Calculated properties

low-density amorphous InGaZnO₄ (4.75 g/cm³), O atom (neighbours Ga at 1.91 Å (which has 3 O), Zn at 2.12 Å (4 O), In at 2.21 Å (4 O), In at 2.27 Å (5 O); 2.45 Å from the defect) at an O vacancy (charge +1; the missing O was bonded to 2 In and 1 Ga; nearest metals Ga at 1.7 Å, In at 2.0 Å, In at 2.3 Å, Ga at 3.3 Å and Zn at 3.8 Å) | HSE06 on r²SCAN geometries (remark: a learned potential made the glass; this form is never the stable one in HSE06) | net s spin on the atom (in its PAW sphere) 0.010 electrons | net p spin on the atom (in its PAW sphere) 0.059 electrons